Calculated properties

crystal & space group & method & result \\
\hline
Nb$_3$RuIr$_2$ & Cmmm, No. 65 & r2SCAN meta-GGA & minimum Nb–Ir interatomic distance 2.78 Å; minimum Nb–Ru interatomic distance 2.78 Å \\
Ba$_2$CuO$_2$F$_2$ & I4/mmm, No. 139 & r2SCAN+U & minimum Cu–O interatomic distance 2.05 Å; minimum Ba–F interatomic distance 2.63 Å \\
Sr$_8$Ir$_2$In & C2/m, No. 12 & r2SCAN meta-GGA & minimum Sr–Ir interatomic distance 3.10 Å; minimum Sr–In interatomic distance 3.49 Å \\
Rb$_2$Pu$_3$VO$_{12}$ & P1, No. 1 & r2SCAN meta-GGA & minimum V–O interatomic distance 1.67 Å; minimum Pu–O interatomic distance 1.84 Å; minimum Rb–O interatomic distance 2.82 Å \\
La$_2$CuAlS$_5$ & Cmc2$_1$, No. 36 & r2SCAN meta-GGA & minimum Cu–S interatomic distance 2.22 Å; minimum Al–S interatomic distance 2.30 Å; minimum La–S interatomic distance 2.93 Å \\
La4AsP2N & Cmcm & r2SCAN+rVV10 & minimum La–N interatomic distance 2.30 Å; minimum La–P interatomic distance 2.92 Å; minimum La–As interatomic distance 3.25 Å \\
Ag3TiS4 & P-43m & r2SCAN+rVV10 & minimum Ti–S interatomic distance 2.29 Å; minimum Ag–S interatomic distance 2.50 Å \\
Sr$_2$CaInN & P4/mmm, No. 123 & r2SCAN+rVV10 & minimum Ca–N interatomic distance 2.42 Å; minimum Sr–N interatomic distance 2.65 Å; minimum Sr–In interatomic distance 3.59 Å \\
Zr$_2$CuP & Amm2, No. 38 & r2SCAN meta-GGA & minimum Cu–P interatomic distance 2.34 Å; minimum Zr–P interatomic distance 2.72 Å; minimum Zr–Cu interatomic distance 2.73 Å \\
MnNi$_{15}$Sb$_4$ & P4/mmm, No. 123 & r2SCAN meta-GGA & minimum Mn–Ni interatomic distance 2.51 Å; NN Ni–Ni separation 2.51 Å; minimum Ni–Sb interatomic distance 2.59 Å \\
SrUO2(SeO3)2 & P-1 & r2SCAN meta-GGA & minimum Se–O interatomic distance 1.67 Å; minimum U–O interatomic distance 1.78 Å; minimum Sr–O interatomic distance 2.45 Å \\
Zr$_3$Ag$_2$Zn & P4/mmm, No. 123 & r2SCAN meta-GGA & minimum Zr–Zn interatomic distance 2.88 Å; minimum Zr–Ag interatomic distance 2.95 Å \\